Calculations on dissociation of adsorbed SiH2I2 into SiH2I* and I* on the Co/Si-terminated (100) surface of CoSi at an I precoverage of 5.1 nm⁻² (in-plane cell area 1.17 nm²) with r²SCAN+rVV10//rev-vdW-DF2 (remark: the same calculation in rev-vdW-DF2 missed its lab check on clean surfaces' barriers; it may split as it lands; the layer rearranges into a higher form than its reference, and a lower one may exist; the search may have missed a lower arrangement of the layer; only an estimate, as no saddle converged; the slab's lower magnetic state isn't used) yield a transition-state energy relative to the adsorbed reactant of 1.28 eV.
With HSE06, we obtain for vacant O site near the boundary between non-crystalline HfO2 and non-crystalline SiO2 (within non-crystalline HfO2, 5.5 Å from interface no. 1) (remark: one site in one model; this method missed its lab check) an ε(+1/0) − E_VBM, a-HfO2 of 4.35 eV.
With ωB97M-V//ωB97X-D3(BJ), we obtain for the gas-phase ion-pair formation e⁻ + ScH(iPr)2 → Sc(iPr)2⁺ (rearranged) + H⁻ + e⁻ (remark: not checked against measurements) a thermochemical onset at 0 K of 7.29 eV.
Calculations on an Mg cluster (n = 2) deposited on α-cristobalite SiO2(101) with 4.9 Q³ (single) silanols per nm² (most favorable stacked or standing-up configuration) with r²SCAN+rVV10 (remark: may include a change of the surface itself) yield a minimum intra-cluster Mg-Mg bond length of 3.28 Å, a d_min to surface O of 2.27 Å, a Bader net charge on the supported cluster (positive = electron-deficient) of 0.39 e, a sum of the Hirshfeld spin moments of the cluster atoms of 0.0 μ_B and a cluster adhesion energy referenced to the unrelaxed gas-phase cluster in its supported shape (positive means bound) of 0.39 eV.
With optB86b-vdW, we obtain for a parallel bilayer of GaSe-type AlSe sliding from AbbA BccB to AbbA CaaC stacking (sites lettered from the bottom, anions in capitals) (remark: the same calculation in r2SCAN+rVV10 missed its lab check; sensitive to the choice of valence shells) a Frenkel–Kontorova width of a shear-type domain wall of 4.38 nm.
With PBEsol ΔSCF on r²SCAN geometries, we obtain for a pair made of a Ge substitutional and a N substitutional in cubic diamond (C) (charge +1, atom: C with 1 N at 1.52 Å and 3 C at 1.52 to 1.56 Å, 1.5 Å from the defect) (remark: such values missed their lab check; one k-point can split like atoms by about 0.3 eV) a C 1s core-level shift (CLS) referenced to the ideal bulk crystal of 2.16 eV.
With TASK, we obtain for a Si dangling bond (backed by two Si and one Ge, a centre of the Pb family) with added O near the interface of SiO2/Si0.75Ge0.25(001) strained to Si (z = 0.9 Å into Si0.75Ge0.25, with z = 0 at interface 1) (remark: one site in one model; one charge is only metastable; a lower structure may be missing; the passivant also bonds to other atoms; includes a wider rearrangement of the stack; its rebonding leaves an atom further out short of a bond; the same calculation in HSE06 missed its lab check) a Fermi level position above the Si0.75Ge0.25 VBM where the stable charge state changes between +1 and 0 of -0.28 eV.
Calculations on Be on Al's site next to Y on Al's site in wurtzite AlN (P63mc) (charge 0, spin 1/2, about C1 symmetry, nucleus: Be with 4 N at 1.79 to 1.83 Å, part of the defect, 1.83 Å from the atom with the most spin) with HSE06 yield an A_iso(⁹Be) of 4.75 MHz, a dipolar hyperfine coupling constant T of ⁹Be (A∥ = a_iso + 2T) of -0.83 MHz, a quadrupole interaction constant eQV_zz/h for ⁹Be of 0.59 MHz, an electric field gradient asymmetry parameter of 0.13, a N↑ − N↓ in the atom's Voronoi cell of -0.005 electrons and an integrated s spin density inside the atomic PAW sphere of -0.003 electrons.
With BEEF-vdW on rev-vdW-DF2 geometries, we obtain for an ordered monolayer of the phosphonic acid C12H27O3P (R-PO(OH)2 → RPO3H* + ½ H2, R = dodecyl) on bare WC(0001), ending in W (remark: not checked against measurements; a small difference, which magnifies errors) an energy change per molecule added on taking the packing density from 3.42 to 3.90 per nm² (negative if energy is released) of -3.7 eV and an energy change per molecule added on taking the packing density from 3.90 to 4.55 per nm² (negative if energy is released) of -3.6 eV.
With HISS, we obtain for carbon substituting for oxygen near the interface of amorphous HfO2 on amorphous InGaZnO4 (within non-crystalline InGaZnO4, 3.1 Å from interface no. 1) (remark: one site in one model; one charge is only metastable; the glass itself may hold the carrier; includes a wider rearrangement of the stack; an unsure charge correction; its depth differs with its charge; the same calculation in HSE06 missed its lab check) an ε(+6/+4) − E_VBM, a-InGaZnO4 of 3.82 eV and an ε(+6/+2) − E_VBM, a-InGaZnO4 of 3.66 eV.
With one-shot HSE06 on r²SCAN+rVV10 orbitals and geometries, we obtain for a free-standing ZrO2 slab (parent phase: antipolar orthorhombic Pbca, orientation: (001), cation layers: 6) (hkl in the 10.1 × 5.3 × 5.1 Å cell setting, 2 HF/53 Å² adsorbed on each face) (remark: not checked against measurements; the bare film is only metastable) a total-energy change on adsorption per HF added to the pristine slab (negative if stabilizing) of -2.631 eV.
Calculations on the gas-phase dissociative electron attachment e⁻ + SiMe3(OAc) → SiMe2(OAc)⁻ (rearranged) + CH3 with CCSD(T)//ωB97X-D3(BJ) (remark: not checked against measurements) yield a thermochemical onset at 0 K of 2.63 eV.
Calculations on the [Fe(C6H15NO3)(H2O)5]3+ cation in aqueous media (octahedral, sextet, ligand bound by 1 alcohol O, protonated at alcohol O ×2 and amine N; ligand, in any protonation state: triethanolamine) with B3LYP-D4/C-PCM with 12 explicit outer waters yield a mean Fe–O bond length (alcohol O of the ligand) of 1.868 Å, a mean iron–oxygen distance for inner-sphere water ligands of 2.090 Å, a no. of H-bonds donated to outer H₂O of 10 and a count of accepted hydrogen bonds from outer-sphere water of 4.
With HSE06, we obtain for a Si vacancy near the interface of SiO2 on the polar faces of 4H-SiC (model 3) (0.6 Å into the 4H-SiC from interface 1, the Si face, (0001), of 4H-SiC against SiO2, at a site bonded to 3 C + 1 O) (remark: one site in one model; one charge is only metastable; includes a wider rearrangement of the stack; this method missed its lab check) a thermodynamic transition level ε(-3/-4) relative to the 4H-SiC valence band maximum of 3.61 eV, a (-3/-4) level below EC of 4H-SiC of -0.47 eV, an ε(-3/-4) − E_VBM, a-SiO2 of 6.13 eV and an E_CBM(a-SiO2) − ε(-3/-4) of 1.35 eV.
With PBEsol on rescaled r²SCAN geometries, we obtain for a suspended (11-20)-oriented film, 0.68 nm in thickness, of Ru (P63/mmc, no. 194) (5 atomic planes, ordered array of 5 H adatoms per nm² on the upper surface, at 300 K, current flow in the [0001] direction) (remark: not checked against measurements; functionals differ widely on its moments) a ballistic-limit G/W (chemical potential shift Δμ = -0.2 eV) of 9.50 G₀/nm, a ballistic-limit G/W (chemical potential shift Δμ = -0.1 eV) of 10.4 G₀/nm, a ballistic-limit G/W (chemical potential shift Δμ = +0.1 eV) of 9.90 G₀/nm and a ballistic-limit G/W (chemical potential shift Δμ = +0.2 eV) of 11.0 G₀/nm.
Calculations on a Ga antisite on the P site in 3C-GaP (μ_tot(q = -1) = 1 μB, μ_tot(q = -2) = 0 μB) with HISS (remark: from an extrapolated curve; such barriers missed their lab check, and real ones can be far lower) yield a classical h⁺ capture barrier (CCD curve crossing, q_initial = -2) of 1.61 eV.
Calculations on a P interstitial in bixbyite La2O3 with r²SCAN with HSE06 band edges (remark: a lower state may be missing; r2SCAN misplaces the host's 4f levels; an unsure finite-size correction; the host's gap may be too narrow) yield a (3+/5+) thermodynamic transition level above the valence band edge of 2.37 eV and a (3+/5+) thermodynamic transition level below the conduction band edge of 2.56 eV.
With r2SCAN, we obtain for heavily doped AlP (F-43m) with 3.12% substitution of P by Se ([Se] = 7.6×10²⁰ cm⁻³) (periodically repeated neutral dopants, lattice constants fixed at the undoped r2SCAN values, no SOC) (remark: not checked against measurements) an impurity scattering potential for electrons (rms matrix element times cell volume) at q = 1.15 Å⁻¹ and 0.00 eV from the conduction band edge of 69 eV Å³.
With finite-field PBEsol, we obtain for those unreacted O-H bonds that were held in place (3 per cell) around the step O-H* + SiH3(NSi2H6) → O-SiH3* + disilazane on hydroxylated monoclinic HfO2(-111), with 2.3 terminal OH and 2.3 bridging OH per nm² (1.3 nm² cell) (remark: not checked against measurements; each bond is taken as a local mode) a pre-reaction IR intensity summed over their stretching modes, with the field perpendicular to the surface of 62 km/mol.
Calculations on an O atom (neighbours Ga at 1.84 Å (which has 4 O), Zn at 1.93 Å (4 O), Zn at 2.03 Å (5 O), Zn at 2.04 Å (4 O); 3.05 Å from the defect) at interstitial H (charge -1; as H on metal; nearest metals Zn at 1.7 Å, Zn at 1.8 Å, Zn at 2.9 Å, Zn at 3.0 Å and Ga at 3.1 Å) in amorphous Ga-Zn mixed oxide with a molar Ga-to-Zn ratio of 1:5 with r2SCAN (remark: such values missed their lab check; a learned potential made the glass; usually not the lowest form at this charge) yield a ¹⁷O QCC (C_Q) of 2.83 MHz and a quadrupolar asymmetry parameter ηQ of 0.72.
With HSE06 on r²SCAN geometries, we obtain for an ordered alloy with germanium at a site fraction x = 1/8 on the gallium sublattice of GaAs (F-43m, no. 216) (neutral Ga7GeAs8 supercell, space group F-43m, (111)[11-2] shear, all other stress components relaxed) (remark: on a coarse k-mesh that may miss the band edges) a bandgap between the highest occupied and lowest unoccupied states at the maximum of the r2SCAN stress–strain curve (zero if the guest species contributes free carriers) of 0.00 eV.
Calculations on Se incorporated on the O sublattice in rutile GeO2 (P42/mnm, no. 136) with r²SCAN with HSE06 band edges (remark: such peaks were too low in GaN) yield a PL peak position for radiative electron capture by the +1 charge state of 1.02 eV.
Calculations on V_Ga + H near the SiO2/GaN interface (polar faces) (3.3 Å deep in GaN, interface 1, Ga-face (0001) GaN/SiO2) with r2SCAN (remark: one site in one model; not checked against measurements) yield an E_bind(H) w.r.t. H_i 4.8 Å into GaN, positive if bound, EF = E_midgap of GaN of 3.55 eV and a hydrogen binding energy (> 0 if bound) relative to the interstitial 4.8 Å within GaN, EF at the CBM of GaN of 3.73 eV.
Calculations on an O atom (bonded to 2 In and 1 Ga; 3.35 Å from the defect) at an O vacancy holding one H (charge +1; as H on metal; the missing O was bonded to 2 In and 1 Ga; nearest metals Ga at 2.0 Å, In at 2.3 Å, In at 2.7 Å, Zn at 3.7 Å and Ga at 3.8 Å) in amorphous In-Ga-Zn-O (In:Ga:Zn = 10:1:1) with r2SCAN (remark: not checked against measurements; a learned potential made the glass; without the cell's charged background, about 0.2 eV higher per unit of positive charge; with the core hole its sign may differ) yield an initial-state contribution to the O 1s binding energy shift from the average over O atoms in the defect-free film of 0.15 eV and an initial-state contribution to the O 1s binding energy shift, referenced to the same atom with no defect present of 0.06 eV.
Calculations on the insertion channel of the gas-phase GeH2 + Si(CH3)4 reaction leading to CH3GeH2Si(CH3)2CH3 with CCSD(T)//ωB97X-D3(BJ) yield a 298 K reaction enthalpy of -159.2 kJ mol⁻¹.
With PBEsol, we obtain for Ni substituting for Si at the (112)[1-10] symmetric tilt grain boundary in C11b MoSi2 (one solute atom per 0.82 nm²) (remark: not checked against measurements) a Δ(2γ_int) per solute atom in the Rice-Wang model, solute at its most stable site on either fracture surface (negative = embrittling) of 0.32 eV.
With DD-PBE0 on HSE06 geometries, we obtain for W incorporated on the Ga sublattice in β-Ga2O3 (C2/m, no. 12) (charge +1, spin 1, on the Ga site with 6 O at a mean 2.00 Å, about C1 symmetry, nucleus: W with 6 O at 1.95 to 2.11 Å, part of the defect and with the most spin) a N↑ − N↓ in the atom's Voronoi cell of 1.526 electrons.
With LAK on r²SCAN geometries, we obtain for an O atom (bonded to 1 In, 1 Ga and 1 Zn; 3.09 Å from the defect) at an O vacancy holding one H (charge +1; as H on metal; the missing O was bonded to 2 Ga and 1 Zn; nearest metals Zn at 1.6 Å, Ga at 1.7 Å, Ga at 3.1 Å, Ga at 3.1 Å and Ga at 3.3 Å) in amorphous In-Ga-Zn-O (In:Ga:Zn = 1:4:1) (remark: such values missed their lab check; a learned potential made the glass) a ¹⁷O QCC (C_Q) of 4.51 MHz.
Calculations on a C atom (in a molecule with no bond to the surface; bonded to 3 H and C; one of 4 alike) of intact adsorbed SiH3(NiPr2) on amorphous Al2O3 with 7.2 OH groups/nm² (areal coverage of 0.90 per square nanometer) with PBEsol ΔSCF on r²SCAN+rVV10 geometries (remark: not checked against measurements; one small patch, and a learned potential made the glass; the surface is metastable, as it has a lower form) yield a C 1s core-electron binding energy shift (ΔCEBE) relative to C bound to 3 H and C in an isolated SiH3(NiPr2) molecule of -0.29 eV.
With HISS, we obtain for a pair made of Ge incorporated on the Si sublattice and a C vacancy in 4H-SiC (at the hexagonal Si site and the quasi-cubic C site, total magnetic moment 0 μB (charge 0) and 1 μB (charge -1), metastable state of charge -1) (remark: from an extrapolated curve; such barriers missed their lab check, and real ones can be far lower) a classical electron trapping barrier from configuration-coordinate potential energy curves, defect charge 0 before capture of 0.00 eV.
With r²SCAN+rVV10, we obtain for a shorted Ir(110)/t-Hf0.5Zr0.5O2(100) (P42/nmc)/Ir(110) capacitor (8 cation planes thick, ordered alloy, clamped to the polar phase's lattice, pseudocubic indices, fourfold axis in the plane along the polar phase's long axis, fcc Ir strained to fit the film, abrupt single-domain model, planes counted from an interface, mean of both sides) (remark: not checked against measurements) an average atoms-in-molecules (AIM) charge per cation in cation layer 1 of 2.52 e, an average atoms-in-molecules (AIM) charge per cation in cation layer 2 of 2.67 e, an average atoms-in-molecules (AIM) charge per cation in cation layer 3 of 2.67 e and an average atoms-in-molecules (AIM) charge per cation in cation layer 4 of 2.67 e.
With r²SCAN on r²SCAN+rVV10 geometries, we obtain for intact adsorbed MgCp2 on p(2×2) asymmetric-dimer reconstruction of clean Ge(100) (areal coverage of 0.78 per square nanometer) (remark: partly dissociated, with a bond stretched by over 18%) a ΔVL on adsorption with respect to the adsorbate-free substrate of -0.49 eV.